As measured, Ti2Ni (Fd-3m) has a formation enthalpy of -83.68 kJ/mol (298 K).
Task: estimate the SOGGA result for Ti2Ni (Fd-3m) (remark: doubtful: it includes the strain energy of another functional's geometry).
Answer: formation energy from the elements -0.27 eV per atom

Q: What does r2SCAN+rVV10 give for Pd substituting for Pt (next to 12 Cu) in Pt3AgCu8 (Pmmm) (1 in 12)?
A: The N(E) within ~0.4 eV of EF is 0.406 states/eV per atom.

Task: estimate the r²SCAN result for tetragonal CaRhSi (P4/nmm).
Answer: mean atomic volume 19.5 A^3/atom

Q: What does r²SCAN give for an orthorhombic Pd3Bi(100) slab (Pmma) (11.7 Å thick layer)?
A: The work function φ is 4.52 eV.

Task: estimate the LDA result for I_Te in monoclinic Sc4CuTe (P2_1/m) (1 in every 4 substituted).
Answer: N(E) within ~0.4 eV of EF 1.150 states/eV per atom

Q: What does MACE-MPA-0 (machine-learned potential) give for monoclinic PdPtNi3 (Pm)?
A: The Hill shear modulus is 68.47 GPa, the polycrystalline Young's modulus (Hill) is 184.1 GPa, the ω_max(Γ) of the simulation cell is 240.3 1/cm, the Pt2Ni3–Pd2Ni3 mixing energy (Pm endmembers as reference) is 5.538 meV/atom, the Poisson's ratio from the Hill-averaged bulk and shear moduli is 0.344 and the aggregate compressional wave velocity VP is 4.848 km s⁻¹.

Task: estimate the HSE06 result for monoclinic Au4Ag4GaSn (C2).
Answer: formation energy from the elements -0.07 eV per atom

Q: What does HSE06 give for a monoclinic CaAgGa4(110) slab (C2/m) (15.3 Å thick layer)?
A: The calculated E_gap is 0.00 eV.

Task: estimate the HSE06 result for a rhombohedral ScHfP2(10-10) slab (R-3m) (4.2 Å thick layer).
Answer: work function φ 3.93 eV

Q: What does r²SCAN give for a monoclinic PdNi(001) slab (C2/m) (13.0 Å thick layer)?
A: The magnetization M is 0.60 μB per atom.

Q: What does HISS give for a two-dimensional (2D) nanosheet of trigonal H2Cd2O3 (P-3m1) (N = 2 layers)?
A: The electron affinity (EA) is 1.91 eV.

Q: What does LDA give for the (10-11) surface of ZrTa2Ir2Ga2 (R-3m) (3.7 Å film) (remark: doubtful: it includes the strain energy of another functional's geometry)?
A: The specific surface energy is 2.55 J/m².